Calculated properties

TiN, +3% [001] uniaxial strain, lateral dimensions fixed
functional: LDA
calculated VBM–CBM gap: 0.00 eV
expt.: unstrained TiN (rock-salt (B1), Fm-3m): band gap = 0 eV (a metal, no gap)